Calculated properties

Calculations on a substitutional cobalt impurity at the hafnium site in ZrHfO4 (Pc, No. 7) (polar orthorhombic phase, Hf and Zr in alternate (001) planes, charge -2, spin 3/2, about C1 symmetry, nucleus: Zr with 7 O at 1.98 to 2.29 Å, 3.6 Å from the atom with the most spin) with PBEsol on HSE06 geometries (remark: hardly checked against measurements for such a metal; the isotropic part lacks core polarization) yield an axial hyperfine parameter b of ⁹¹Zr (defined by A∥ = a + 2b) of 0.28 MHz.

Calculations on the gas-phase WOF4···SiCl(CH3)3 adduct formed prior to ligand exchange to WOClF3 and SiF(CH3)3 (calculated as a singlet) with ωB97X-D3(BJ) yield a S − ΣS(free reactants) at 298 K, 1 bar of -151.6 J/(mol K) and a sum of Hirshfeld charges on the atoms of the first reactant of -0.17 e.

With RPBE//rev-vdW-DF2, we obtain for CCHCHCHCC* on Si-terminated tetragonal WSi2(112) precovered with 14.5 Si*/nm² (simulation cell of 1.24 nm² in the surface plane) (remark: the same calculation in rev-vdW-DF2 missed its lab check on clean surfaces; the surface itself rearranges; the layer rearranges into a higher form than its reference, and a lower one may exist; the search may have missed a lower arrangement of the layer; the clean surface was searched harder than the layer) a weakening of adsorption relative to the clean surface (positive if weaker) of 0.02 eV.

With rev-vdW-DF2, we obtain for an ordered monolayer of the phosphonic acid C6H2F5O3P (R-PO(OH)2 → RPO3H* + ½ H2, R = pentafluorophenyl) on bare Ru(0001) (3.17 molecules per nm², 2 per cell) (remark: this kind of calculation missed its lab check; such changes were mostly too negative) a ΔΦ of -0.80 eV.

Calculations on a substitutional phosphorus impurity at the silicon site in Si2N2O (Cmc21, No. 36) (spin magnetic moments of 1 and 0 μB in charge states 0 and -1, respectively) with HISS (remark: one charge is never the lowest (negative U); it has rearranged away from the named sites; such values missed their lab check) yield a lattice relaxation energy in charge state 0, starting from the relaxed structure of charge state -1 of 2.72 eV and a lattice relaxation energy in charge state -1, starting from the relaxed structure of charge state 0 of 2.76 eV.

With RPBE//r²SCAN+rVV10, we obtain for the etch step *AsH2 + *AsH → *As + AsH3(g) (AsH3 forming from AsH2 and a neighbouring AsH; once the site has reacted with 3 HF) on bare GaAs(110) (1.35 nm² cell) (remark: not checked against measurements; other bonds change too; the initial surface may have a lower form; the reference surface relaxed to a lower form) a reaction energy (to the separated products, at the best site found) of -0.11 eV.

With r²SCAN+rVV10//rev-vdW-DF2, we obtain for the reaction CH3CH2CH2CH2* → CH3CH2CH2CH* + H* on Sc/Si-terminated ScSi(010) (axes c < a < b) (remark: the same calculation in rev-vdW-DF2 missed its lab check) an intrinsic activation energy of the surface step, from the adsorbed reactant of 1.81 eV.

With HSE06 (partly with r²SCAN force constants) + T-matrix and Boltzmann transport, we obtain for a substitutional carbon impurity at the nitrogen site in wurtzite AlN (q = +5, C relaxed off-site to a vacancy–interstitial-like geometry, no electron–phonon scattering, defect density 1e20 cm⁻³, isotropic average) (remark: the same calculation in r2SCAN missed its lab check on dopants that give free carriers; the defect's scattering is probably a little low; the force constants are rough) a lattice thermal conductivity (LTC) at T = 200 K of 134 W/m·K, a lattice thermal conductivity (LTC) at T = 400 K of 78.1 W/m·K and a lattice thermal conductivity (LTC) at T = 600 K of 59.1 W/m·K.

With HSE06 hybrid DFT, we obtain for a regular Si-Si bond near the interface of SiO2 on relaxed Si0.5Ge0.5(001) (0.7 Å into the Si0.5Ge0.5 from interface 2, at a site bonded to 1 Ge + 1 O + 2 Si) (remark: one site in one model) a total spin magnetic moment (q = 0) of 0.00 μB and a shortest distance across the site, Si-Si (charge state 0) of 2.44 Å.

With optB88-vdW//rev-vdW-DF2, we obtain for the reaction HCOOH* → COOH* + H* on Mo(110) precovered with 1.7 (CH3)3CN per nm² (1.75 nm² cell) (remark: not checked against measurements) a reaction energy relative to isolated adsorbed species, without coadsorbate interactions of -0.46 eV.

Calculations on Ti randomly substituted for Rh in Rh (Fm-3m, No. 225) (5.8 defects per 100 lattice sites) with DFT (PBEsol) yield a typical dNN(Ti–Ti) of 3.44 angstrom, a typical separation of Ti from its nearest Rh neighbour of 2.61 angstrom and a typical dNN(Rh–Rh) of 2.65 angstrom.

With RPBE on rescaled r²SCAN geometries, we obtain for chlorine trapped by the silicon vacancy in Ti5Si3 (P63/mcm, No. 193) (Cl coordination: 9 Ti + 2 Si) (remark: not checked against measurements) an Eb of interstitial Cl to the vacancy (no ZPE, Eb > 0 for attraction) of 0.80 eV and a Cl–vacancy binding energy (relative to interstitial Cl, positive for attraction, with r2SCAN ZPE correction) of 0.81 eV.

Calculations on the recoil ejection of H from the surface of Si(110), with one H on each top Si atom, then modified (added HF: 2.4 per nm²) (kick along the outward normal to the H atom, which has 1 H-Si bond to the surface and lies 0.70 Å below the highest atom, 1.25 nm² cell at 0 K) with HSE06 on r²SCAN geometries (remark: the same calculation in r2SCAN missed its lab check on differences between elements' cohesive energies) yield an energy to remove a neutral H atom to infinity without relaxation of 3.63 eV.

With r2SCAN meta-GGA, we obtain for Pt on one Ni site paired with O displaced from the center of a second, vacant Ni site in NiSi (Pnma, No. 62) (MnP-type structure, 96-site supercell, pair separation 3.40 Å, ideal site separation 4.18 Å, 1 shared host neighbour(s), O coordinated by 3 Si) (remark: not checked against measurements; may include binding to the vacancy beside O; the interaction reaches far, so further shells and periodic images may matter) an E_bind (> 0 attractive, < 0 repulsive) of 0.125 eV.

With r2SCAN meta-GGA, we obtain for an O atom (bonded to 1 In, 2 Ga and 1 Zn; 2.49 Å from the defect) at an O vacancy holding one H (charge -1; as H on metal; the missing O was bonded to 1 In, 1 Ga and 2 Zn; nearest metals Zn at 1.3 Å, Ga at 1.9 Å, Zn at 1.9 Å, In at 2.6 Å and Ga at 3.2 Å) in amorphous InGaZnO4 (cooled at 3 K/ps) (remark: not checked against measurements; a learned potential made the glass; it may ionize in a larger cell; metals trap two of the electrons, and in HSE06 such forms are almost never as stable as charge +1; without the cell's charged background, about 0.2 eV higher per unit of positive charge; with the core hole its sign may differ) an initial-state oxygen 1s core-electron binding energy minus its mean value in the film without defects of 0.12 eV and an initial-state O 1s core-level binding energy shift relative to the same atom in the defect-free structure of -0.01 eV.

Calculations on P42/nmc-phase Hf0.5Zr0.5O2 whose cation sites are 6.25% Li and whose O sites are 4.69% vacant, the vacancies compensating the dopant (σ = 0, single SQS configuration, Hf15Zr15Li2O61) with r²SCAN+rVV10 (remark: the tetragonal cell is distorted, and is tetragonal only on average; nearer to cubic than to tetragonal) yield a unit-cell volume per cation site of 33.22 Å³.

With HSE06 hybrid DFT, we obtain for a Si atom (bonded to 3 O at 1.56 to 1.57 Å and 1 C at 2.00 Å; bonded to the added C; 3.9 Å into the amorphous SiO2 from the interface) at interstitial C (charge +2; 5.2 Å into the amorphous SiO2 from the interface) in a stack of SiO2 on 4H-SiC(1-100) (remark: one small model of the interface; atoms move off their sites) a silicon partial atomic charge (IAO scheme, ground state) of 1.77 e.

Calculations on the reaction Si-O + NH3 → Si-NH2 + H-O of one molecule with one Si-O bond in amorphous phase of Hf2Si2O5N2 (site-averaged over 3 representative bonds) with rev-vdW-DF2 on r²SCAN+rVV10 geometries (remark: barely checked against measurements; a learned potential made the glass; probably about 0.2 eV too low, to judge by coupled cluster on molecules; the search is unsure in glasses with a metal; a higher saddle may lie on the way; includes the molecule's move from another atom, where it may react more easily; at some sites a higher saddle may lie on the way) yield an activation barrier ΔE‡ referenced to the molecule's most stable precursor state at the bond of 1.90 eV.

Calculations on Zr on Hf's site next to a vacancy of O in monoclinic HfO2 (P21/c) (charge -1, spin 1/2, on the O site with 4 Hf at a mean 2.20 Å, about C1 symmetry, nucleus: Zr with 6 O at 2.12 to 2.28 Å, part of the defect and with the most spin) with r²SCAN on HSE06 geometries yield a spin density integrated over the atom's Voronoi cell of 0.385 electrons.

Calculations on the reaction Hf-O + H2S → Hf-SH + H-O of one molecule with one Hf-O bond in amorphous phase of HfSiO4 (lowest value found among bonds of this type) with r²SCAN+rVV10 (remark: this method missed its lab check on reaction energies; a learned potential made the glass; the search is unsure in glasses with a metal; the attacked bond doesn't fully break) yield an overall reaction energy from the free gas molecule and guest-free glass to the product (negative if downhill) of -1.15 eV.

With r²SCAN-D4//ωB97X-D3(BJ), we obtain for the gas-phase abstraction Cu(P(CH3)3)(acac) + H → Cu(CH3C(O)CHC(CH2)O)(P(CH3)3) + H2 (acac: acetylacetonate) (remark: the same calculation in ωB97M-V missed its lab check on transition metals' reaction enthalpies) a heat of reaction ΔH at 298 K of -57.3 kJ/mol.

Calculations on the open ledge with line direction [11-2] on the (111)-oriented surface of CoSi2 (C1 (fluorite), unreconstructed, vicinal plane: (597), terrace: 13.2 Å wide with a complete Si-Co-Si top layer, step: one layer high, edge: most stable in PBEsol at the centre of the chemical potential window, lowest coordination number: 5 (Si), excess over bulk and terraces: 1 Si per period, site: Si with coordination number 7 within 2.76 Å) with DFT (PBEsol) yield a displacement Δz from the ideal bulk site along the outward normal of the vicinal surface of 0.00 angstrom and an average bond length change relative to bulk of -0.6 %.

With r2SCAN meta-GGA, we obtain for an In atom (neighbours O at 2.12, 2.17, 2.18 and 2.20 Å; H at 1.86 Å; nearest metal Zn at 3.17 Å; 1.86 Å from the defect) at an O vacancy with one H 2.0 Å away (charge -1; as H on metal; the missing O was bonded to 1 In, 1 Ga and 1 Zn; the metals nearest to the vacant site are Zn at 1.6 Å, Ga at 1.7 Å, In at 2.3 Å, Zn at 3.4 Å and In at 3.4 Å) in amorphous indium gallium zinc oxide with an atomic ratio of In:Ga:Zn = 5:1:6 (remark: not checked against measurements; a learned potential made the glass; it may ionize in a larger cell; metals trap two of the electrons, and in HSE06 such forms are almost never as stable as charge +1; without the cell's charged background, about 0.2 eV higher per unit of positive charge; with the core hole its sign may differ) an initial-state indium 1s core-electron binding energy minus its mean value in the film without defects of 0.24 eV and an initial-state In 1s core-level binding energy shift relative to the same atom in the defect-free structure of -0.11 eV.

With r²SCAN+rVV10//rev-vdW-DF2, we obtain for the reaction Cu(P(CH3)3)(acac)* → Cu(acac)* + P(CH3)3* on Al-terminated θ-CuAl2(001) precovered with 15.9 Al per nm² (1.83 nm² cell, acac: acetylacetonate) (remark: the same calculation in rev-vdW-DF2 missed its lab check on clean surfaces' barriers; the clean surface was searched harder than the layer; it binds differently on the clean surface; the clean surface's value is doubtful) an ETS(covered) − ETS(clean), both relative to the gas phase of 0.41 eV.